At the BEEF-vdW level, a neutral cobalt-site vacancy (site 2 of 2) in strontium cobalt oxide SrCo$_4$O$_8$ (R$\bar{3}$m) (26-site supercell) shows a N(E) within ~0.4 eV of E$_F$ of 0.667 states/eV per atom, a spin polarisation in the vicinity of the Fermi level of -62.99 %, a net spin magnetisation per cell of 7 μB and a highest spin magnetic moment among all atomic sites of 0.707 μB.
At the DFT-r2SCAN level, InGa$_6$P$_3$NSb$_3$ (Cm) shows a V/N of 22.7 Å³/atom.
At the r2SCAN+D3(BJ)-ATM level, InAlTe$_2$S (Cm) shows a formation energy per atom of -0.60 eV/atom.
According to r2SCAN+D3(BJ)-ATM, the (10$\bar{1}$0) facet of Cu$_5$In intermetallic (P$\bar{6}$2m) (film thickness 11.9 Å) has a surface energy σ of 1.92 J/m².
According to TPSSh, the magnesium gold indium telluride MgAuInTe$_3$ (P1) has a calculated energy band gap of 0.62 eV.
According to DFT (LDA), a titanium monosilicide(010) slab (Cmcm) (film thickness 18.6 Å) (remark: doubtful: it includes the strain energy of another functional's geometry) has a surface energy σ of 2.20 J/m².
According to DFT-r2SCAN, a 2D form of chromium(III) chloride has an electron affinity (EA) of 4.92 eV.
According to DFT-r2SCAN, TaPd$_2$ intermetallic (Immm) has a N(E) within ~0.4 eV of E$_F$ of 0.558 states/eV per atom.
According to DFT-r2SCAN, a neutral nitrogen-site vacancy (next to 6 In) in scandium indium gallium nitride Sc$_2$In$_2$GaN$_5$ (R$\bar{3}$m) (pure-element reservoirs, 30-atom supercell) has a formation enthalpy of 2.36 eV.
According to PET-MAD-S 1.6 (machine-learned potential), Au$_7$Cd$_3$ intermetallic (C2/m) has a V/N of 18.3 Å³/atom.
At the DFT-HSE06 level, a (10$\bar{1}$0) slab of ScPtSn intermetallic (about 8 Å thick, with palladium in place of the outermost platinum) shows a calculated energy band gap of 0.00 eV.
According to mBEEF, the (001) facet of Sc$_4$FeBi intermetallic (C2/c) (film thickness 5.2 Å) has a N(E) within ~0.2 eV of E$_F$ of 0.748 states/eV per atom.